First-principles data

NbPd3 (Pmmn) | DFT-r2SCAN | N(E) within ~0.4 eV of E_F 0.556 states/eV per atom
Fe3Pd2Pt2Ni (P4/nmm), (2,2) superlattice | HSE12 (remark: doubtful: the cells may be in different spin or electronic states, so their differences needn't come from the stated change) | N(E) within ~0.4 eV of E_F 0.336 states/eV per atom | spin polarisation of the electronic states near the Fermi level -42.41 % | maximum local spin moment 3.760 μB